Calculated properties

crystal; space group; functional; remark; E_mix (ref. AgInS2 and AgInSe2, both Pna21) [meV atom⁻¹]
Ag4In4S3Se5; P1; HSE06 hybrid DFT; -; 2.502
Ag2In2Se3S; Pc; DFT (PBEsol); -; 0.010
Ag4In4S5Se3; P1; HSE12s; doubtful: it includes the strain energy of another functional's geometry; 4.119